Computed values

Al5P3BiSb [R3m], +3.6% shear strain between [1-100] and [0001] / DFT-r2SCAN / average nearest-neighbor distance 2.453 Å / shortest Bi–X distance (X in the first shell) 2.621 Å / longest Bi bond length in the first coordination shell 2.726 Å
TiHf2SiO8 [I-4m2], at p = 9 GPa / DFT-r2SCAN (remark: without LO-TO splitting) / ω_max(Γ) 1019 cm⁻¹
Ni3S [Cmcm], (001)-plane biaxial strain: +3% / r2SCAN+rVV10 / density of electronic states g(E) within roughly 0.2 eV on either side of the Fermi level 0.976 states/eV per atom / E(ε) − E(0) 12.77 meV per atom / average in-plane normal stress (+ tensile, − compressive) 5.762 GPa
TlNaAg2Se2 [P-3m1] / PET-MAD-S 1.6 (machine-learned potential) / G_VRH 13.77 GPa / Young's modulus (Voigt–Reuss–Hill average) 36.58 GPa / single-crystal elastic constant C11 81.22 GPa / single-crystal elastic constant C12 45.37 GPa / single-crystal elastic constant C13 21.94 GPa / single-crystal elastic constant C33 31.35 GPa
cubic trilithium antimonide / DFT-r2SCAN / ΔHf -0.75 eV per atom
elpasolite AlKCs2F6 / DFT-HSE06 / volume 17.9 Å³/atom
Pt3Ta2 [I4/mmm] / DFT-PBEsol / ΔHf -0.60 eV per atom
CuTa [Cmcm], at the lattice parameters of TaIr / DFT-HSE06 / density of electronic states g(E) within roughly 0.2 eV on either side of the Fermi level 0.781 states/eV per atom / average electron speed at the Fermi level 2.880 10⁵ m/s